ZnRhTa [No. 107]; r2SCAN; volume: 15 Å3/atom
InNiGe [No. 127]; r2SCAN; magnetization M: 0.0 Bohr magnetons per atom